[optB88-vdW//rev-vdW-DF2] reaction Ru(CH2CHCH2)2(cod)* → Ru(CH2CHCH2)(CH2CCH2)(cod)* + H* on Ru(0001), cod: 1,5-cyclooctadiene (remark: this method puts whole depositions too far uphill; a bond is so stretched that an adsorbate may be little more than its pieces): ΔE of reaction with adsorbates at infinite separation = -1.65 eV
[RPBE//rev-vdW-DF2] CCF* → CF* + C* on Ir(111) (remark: not checked against measurements): ΔE of reaction with adsorbates at infinite separation = -0.94 eV